Calculated properties

* Ba3Pd2Zn4 (C2/m): r²SCAN+rVV10 DOS near EF (about ±0.4 eV) 0.615 states/eV per atom
* Mg3Sc4Cu (P4/mmm), Mg_Sc[0] (13-fold site), 32-atom simulation cell: optPBE-vdW DOS near EF (about ±0.4 eV) 1.035 states/eV per atom